the junction between In0.125Al0.4375Ga0.4375As and In0.5625Al0.4375P, (001) orientation, at the in-plane lattice constant of In0.5625Al0.4375P was studied in HSE06 with spin–orbit coupling, where its valence-band offset (In0.125Al0.4375Ga0.4375As minus In0.5625Al0.4375P) equals 0.506 eV and its computed band gap E_g of In0.125Al0.4375Ga0.4375As equals 1.71 eV. the junction between PbTiO3 and LaAl0.25Sc0.75O3, (001) orientation, at the in-plane lattice constant of LaAl0.25Sc0.75O3 was studied in a dielectric-dependent hybrid with spin–orbit coupling, where its valence-band offset (PbTiO3 minus LaAl0.25Sc0.75O3) equals 1.11 eV, its computed band gap E_g of PbTiO3 equals 2.37 eV and its computed band gap E_g of LaAl0.25Sc0.75O3 equals 6.28 eV.